Simulation summary

At the HSE06 level, a complex of O in an interstitial position and a substitutional Al impurity (O_i–Al_Si) in Si (charge 0, spin 1/2, about Cs symmetry, nucleus: Si with 4 Si at 2.35 to 2.36 Å, 5.74 Å from the atom with the most spin) (remark: this charge is never the stable one; probably depends on the cell's size; sensitive to the k-mesh) shows a net spin on the atom (in its Voronoi cell) of 0.019 electrons, a net s spin on the atom (in its PAW sphere) of 0.001 electrons, a net p spin on the atom (in its PAW sphere) of 0.007 electrons and a net d spin on the atom (in its PAW sphere) of 0.001 electrons.
According to HSE06, a Co-for-Hf substitution (Co_Hf) in monoclinic HfO2 (charge -1, spin 2, about C1 symmetry, nucleus: Co with 5 O at 1.92 to 2.26 Å, part of the defect and with the most spin) has a net spin on the atom (in its Voronoi cell) of 3.199 electrons, a net s spin on the atom (in its PAW sphere) of 0.001 electrons, a net p spin on the atom (in its PAW sphere) of 0.018 electrons and a net d spin on the atom (in its PAW sphere) of 3.147 electrons.
According to DD-PBE0 on HSE06 geometries, interstitial C in 4H-SiC [P63mc] (4H polytype, charge 0, spin 1, about Cs symmetry, nucleus: Si with 4 C at 1.78 to 1.88 Å, 1.78 Å from the atom with the most spin, mean of 2 alike) has a net spin on the atom (in its Voronoi cell) of 0.050 electrons.
According to DD-PBE0 on HSE06 geometries, an Au-for-Si substitution (Au_Si) in beta-Si3N4 (charge -2, spin 1/2, about C1 symmetry, nucleus: Si with 4 N at 1.66 to 1.75 Å, 3.17 Å from the atom with the most spin) has a net spin on the atom (in its Voronoi cell) of 0.004 electrons.